At the RPA@r²SCAN level, Zr2Rh2BiSb [P-4m2] shows a mixing enthalpy with respect to F-43m ZrRhSb and F-43m ZrRhBi of 4.477 meV per atom.